Calculated properties

Q: What does LAK on r²SCAN geometries give for an O atom (bonded to 1 In, 1 Ga and 1 Zn at 1.83 to 2.10 Å) in amorphous indium gallium zinc oxide with an atomic ratio of In:Ga:Zn = 3:1:2 (defect-free, quenched sample 1) (remark: such values missed their lab check; a learned potential made the glass)?
A: The ¹⁷O quadrupolar coupling constant C_Q is 5.21 MHz.

Q: What does HSE06 on r²SCAN geometries give for an O atom (bonded to 3 In and 1 Zn; 3.74 Å from the defect) at interstitial H (charge -1; as a hydroxyl; nearest metals Zn at 2.7 Å, In at 2.8 Å, Ga at 2.8 Å, In at 3.0 Å and Zn at 3.1 Å) in amorphous InGaZnO4 of low density (5.24 g/cm³) (remark: such values missed their lab check; a learned potential made the glass; metals trap two of the electrons, and in HSE06 such forms are almost never as stable as charge +1; includes a lasting rearrangement of the glass)?
A: The ¹⁷O quadrupolar coupling constant C_Q is 3.23 MHz.

Task: estimate the r2SCAN result for an O atom (bonded to 1 In and 3 Zn; 3.50 Å from the defect) at an O vacancy holding one H (charge +1; as H on metal; the missing O was bonded to 1 In, 1 Ga and 2 Zn; nearest metals Zn at 1.6 Å, In at 2.0 Å, Ga at 2.5 Å, Zn at 3.1 Å and Zn at 3.3 Å) in amorphous indium gallium zinc oxide with an atomic ratio of In:Ga:Zn = 1:1:2 (remark: such values missed their lab check; a learned potential made the glass; includes a lasting rearrangement of the glass).
Answer: ¹⁷O quadrupolar coupling constant C_Q -1.48 MHz and EFG asymmetry parameter η 0.82

Task: estimate the r2SCAN result for an O atom (bonded to 2 In and 1 Ga at 1.86 to 2.29 Å) in amorphous indium gallium zinc oxide with an atomic ratio of In:Ga:Zn = 2:3:1 (defect-free, quenched sample 1) (remark: such values missed their lab check; a learned potential made the glass).
Answer: ¹⁷O quadrupolar coupling constant C_Q 4.92 MHz and EFG asymmetry parameter η 0.64

Q: What does r²SCAN with semicore states give for an O atom (bonded to 1 Ga and 2 Zn at 1.85 to 2.01 Å) in amorphous In-Ga-Zn oxide (In:Ga:Zn = 2:2:1) (defect-free, quenched sample 2) (remark: such values missed their lab check; a learned potential made the glass; the sign means little, as η is near 1)?
A: The ¹⁷O quadrupolar coupling constant C_Q is -4.53 MHz.

Task: estimate the LAK on r²SCAN geometries result for an O atom (bonded to 2 In and 1 Zn at 1.94 to 2.16 Å) in amorphous indium gallium zinc oxide with an atomic ratio of In:Ga:Zn = 4:2:3 (defect-free, quenched sample 1) (remark: such values missed their lab check; a learned potential made the glass; the sign means little, as η is near 1).
Answer: ¹⁷O quadrupolar coupling constant C_Q 2.78 MHz

Task: estimate the r2SCAN result for an O atom (bonded to 3 In and 1 Zn; 3.08 Å from the defect) at an O vacancy holding one H (charge +1; as H on metal; the missing O was bonded to 3 In and 1 Zn; nearest metals In at 1.9 Å, In at 2.5 Å, Zn at 2.6 Å, In at 2.7 Å and In at 3.3 Å) in amorphous indium gallium zinc oxide with an atomic ratio of In:Ga:Zn = 2:1:1 (remark: such values missed their lab check; a learned potential made the glass; includes a lasting rearrangement of the glass).
Answer: ¹⁷O quadrupolar coupling constant C_Q 2.76 MHz and EFG asymmetry parameter η 0.66

Q: What does r2SCAN give for an O atom (bonded to 1 In and 2 Ga at 1.81 to 2.21 Å) in a-In-Ga-O (cation ratio In:Ga = 1:1) (defect-free, quenched sample 4) (remark: such values missed their lab check; a learned potential made the glass)?
A: The ¹⁷O quadrupolar coupling constant C_Q is 4.91 MHz and the EFG asymmetry parameter η is 0.78.

Task: estimate the r2SCAN result for an O atom (bonded to 3 In and 1 Ga; 2.89 Å from the defect) at an O vacancy (charge 0; the missing O was bonded to 3 In; nearest metals In at 1.9 Å, In at 1.9 Å, In at 2.0 Å, Ga at 3.5 Å and In at 3.8 Å) in amorphous indium gallium zinc oxide with an atomic ratio of In:Ga:Zn = 3:1:1 (remark: such values missed their lab check; a learned potential made the glass).
Answer: ¹⁷O quadrupolar coupling constant C_Q 2.43 MHz and EFG asymmetry parameter η 0.58

Task: estimate the LAK on r²SCAN geometries result for an O atom (bonded to 2 In, 1 Ga and 1 Zn; 2.96 Å from the defect) at interstitial H (charge -1; as H on metal; nearest metals Zn at 1.7 Å, Zn at 1.7 Å, Zn at 2.4 Å, Zn at 3.1 Å and In at 3.1 Å) in amorphous indium gallium zinc oxide with an atomic ratio of In:Ga:Zn = 1:3:2 (remark: such values missed their lab check; a learned potential made the glass; usually not the lowest form at this charge).
Answer: ¹⁷O quadrupolar coupling constant C_Q -1.99 MHz

Task: estimate the r2SCAN result for an O atom (bonded to 3 In and 1 Zn; 3.47 Å from the defect) at an O vacancy (charge +2; the missing O was bonded to 3 In and 1 Zn; nearest metals In at 2.4 Å, In at 2.4 Å, In at 2.5 Å, Zn at 2.5 Å and Zn at 3.2 Å) in amorphous indium gallium zinc oxide with an atomic ratio of In:Ga:Zn = 4:1:1 (remark: such values missed their lab check; a learned potential made the glass).
Answer: ¹⁷O quadrupolar coupling constant C_Q -1.63 MHz and EFG asymmetry parameter η 0.69

Q: What does LAK on r²SCAN geometries give for an O atom (bonded to 4 Zn; 2.83 Å from the defect) at an O vacancy holding one H (charge -1; as H on metal; the missing O was bonded to 4 Zn; nearest metals Zn at 1.7 Å, Zn at 2.1 Å, Zn at 2.2 Å, Zn at 2.7 Å and Ga at 3.1 Å) in a-Ga-Zn-O (cation ratio Ga:Zn = 1:5) (remark: such values missed their lab check; a learned potential made the glass; it may ionize in a larger cell; metals trap two of the electrons, and in HSE06 such forms are almost never as stable as charge +1)?
A: The ¹⁷O quadrupolar coupling constant C_Q is 4.53 MHz.